Simulation summary

Formula  Space group  System  Method  Remark  Result  observed
ZnTiO3  Cmc21  -  MACE-MPA-0 (machine-learned potential)  -  ΔEf -2.47 eV atom⁻¹  ZnTiO3 (R-3): formation enthalpy = -309.1 kcal/mol, or -2.681 eV/atom (298 K)
Ta2Si3C4Ge  I-4m2  -  hybrid DFT (HSE06)  -  average volume per atom 13.6 Å³/atom  -
TiMnPb  P63/mmc  -  DFT (r2SCAN)  doubtful  net spin moment 0.68 Bohr magnetons per atom  -
Ta3MoW4  P4/mmm  -  vdW-DF3-opt1  -  D(E) averaged from about 0.2 eV below to about 0.2 eV above EF 0.479 states/eV per atom  -
Cu2Al2SeSTe2  C2  uniaxial [010] strain of +3%  DFT (PBEsol)  -  average volume per atom 23.2 Å³/atom  -
AlInV2O8  C2/m  -  SCAN  doubtful: it includes the strain energy of another functional's geometry  ΔE_mix vs. Cmcm InVO4 and Cmcm AlVO4 -4.571 meV/atom  -
MgSc2ZrO6  R3  -  MGGAC  -  computed E_gap 5.19 eV  -
K2NaLiTe2  P-4m2  -  PET-OMat-S (machine-learned potential)  -  average volume per atom 33.4 Å³/atom  -